First-principles data

When monoclinic O8 Ta1 Ti1 V2 (space group P2/m) is calculated with GGA-PBE (remark: doubtful: it includes the strain energy of another functional's geometry), the ΔE_mix vs. P2/m TiV3O8 and P2/m TiTa3O8 is -49.33 meV/atom.